DFT results

crystal & space group & system & functional & remark & result \\
\hline
wurtzite AlN & P63mc & Se on N's site, charge -1, no free-carrier scattering, 1e20 defects/cm³, averaged over directions & PBEsol (partly with r²SCAN force constants) + T-matrix and Boltzmann transport & the same calculation in r2SCAN missed its lab check on dopants that give free carriers; the defect's scattering is probably a little low & relative lowering of the 300 K lattice thermal conductivity 67 %; Δ(1/κ) at 300 K 6.5 m K/kW \\
AlCl2F adsorbed on Al/Ni-terminated NiAl(110) & - & - & detailed balance with unit sticking on r²SCAN+rVV10//rev-vdW-DF2 & the same calculation in rev-vdW-DF2 missed its lab check on binding energies & log10 k$_{des}$ (s⁻¹) at 200 °C -3.5; log10 k$_{des}$ (s⁻¹) at 300 °C 0.0; log10 k$_{des}$ (s⁻¹) at 400 °C 2.5 \\